DFT results

According to DFT-HSE06, BeP2Sn (I-42d, no. 122) has a calculated bandgap energy of 1.64 eV. According to DFT-HSE06, As3FePt3Sb3Te2 (P2_1, no. 4) has a calculated bandgap energy of 0.48 eV. At the G0W0 with spin-orbit coupling level, As6Ca5Sn2 (Pbam, no. 55) shows a calculated bandgap energy of 0.98 eV. At the DFT-HSE06 level, AsGeInSi (Cc, no. 9) shows a calculated bandgap energy of 1.09 eV. At the DFT-r2SCAN level, Ag2AlF7Zn (Imma, no. 74) shows a calculated bandgap energy of 2.26 eV. According to DFT-HSE06, F48Mg8PbSi7 (R-3, no. 148) has a calculated bandgap energy of 6.34 eV. At the DFT-HSE06 level, RbYU2O8 (R-3m) shows a calculated bandgap energy of 3.57 eV. According to DFT-HSE06, AlBiS3 (P2_1/m, no. 11) has a calculated bandgap energy of 2.80 eV. At the r²SCAN0 level, Al2HfO5 (Cmcm, no. 63) shows a calculated bandgap energy of 8.08 eV. At the DFT-r2SCAN level, Ag7Ga8MoS12Te4 (P1, no. 1) shows a calculated bandgap energy of 0.25 eV. At the DFT-HSE06 level, Bi4Ga2O9 (P2_1/c, no. 14) shows a calculated bandgap energy of 3.83 eV. At the DFT-HSE06 level, Na2Ag2GaAl3O8 (P1) shows a calculated bandgap energy of 3.09 eV. According to DFT-HSE06, Mg4SSe2Te (Pmm2, no. 25) has a calculated bandgap energy of 2.41 eV. According to DFT-HSE06, Cu2ScSe3TeY (Pm, no. 6) has a calculated bandgap energy of 1.33 eV. According to DFT-HSE06, AsIn2LiSe2 (I-4m2, no. 119) has a calculated bandgap energy of 1.46 eV. At the DFT-HSE06 level, Mg4As2Te (I-4m2) shows a calculated bandgap energy of 2.08 eV.